Computed values

Compound  Symmetry  System  Functional  Remark  Result  expt.
LaInO3  P63/mmc  -  DFT (PBEsol)  -  formation energy per atom -2.56 eV per atom  -
Ag6SrF8  R-3, no. 148  -  DFT (PBEsol)  -  stiffness matrix element C13 58.59 GPa; stiffness matrix element C33 79.16 GPa; stiffness matrix element C44 23.46 GPa; VRH Poisson's ratio 0.415; v_L (polycrystal) 3.393 km/s; v_t (polycrystal) 1.290 km/s  -
spinel Ni2GeO4  -  -  optB88-vdW+U  -  maximum atom-resolved spin moment 1.754 μB  ordered moment = 2.2 μB (spinel, for Ni, neutron diffraction)
Al4TiGeO10  Amm2  -  BEEF-vdW  -  calculated E_gap 3.21 eV  -
half-Heusler IrNbGe  F-43m, no. 216  -  RPA@r2SCAN  -  formation energy per atom -0.63 eV per atom  -
SnCuCa  P4/nmm, no. 129  -  r2SCAN+rVV10  -  formation energy per atom -0.48 eV per atom  -
Al3GaIn2P6  P3m1, no. 156  -  SOGGA  doubtful  conduction-band effective mass 0.17 m_0  -
LaZrNi2Ge2  P-3m1  -  MACE-MPA-0 (machine-learned potential)  -  bulk modulus B 101 GPa  -
NaRb2AsBr2Cl4  I4/mmm, no. 139  -  DFT-LDA  doubtful  directionally averaged hole effective mass (harmonic mean) 2.514 m_0  -
AuCsFr2F6  Fm-3m, no. 225  -  hybrid DFT (HSE06)  -  calculated E_gap 0.00 eV  -
PbRaSO6  P312, no. 149  -  DFT (PBEsol)  -  lowest zone-center optical phonon frequency (negative if imaginary) 67.88 cm⁻¹  -
α-quartz SiO2  -  +1.5% uniaxial deformation along [0001]  DFT (PBEsol)  -  lowest zone-center optical phonon frequency (negative if imaginary) 118.0 cm⁻¹; κ_l,avg (300 K) 4.676 W/mK; κ_ph(300 K) perpendicular to the c axis 3.725 W/mK; κ_ph ∥ c at 300 K 6.576 W/mK; direction-averaged lattice contribution to the thermal conductivity at 300 K with every element isotopically pure 4.685 W/mK  unstrained SiO2 (quartz, P3121): thermal conductivity = 7.5 W/(m K) (298 K), thermal conductivity = 7.25 W/(m K) (in the basal plane, 273 K), thermal conductivity = 13 W/(m K) (single crystal, along c, 298 K)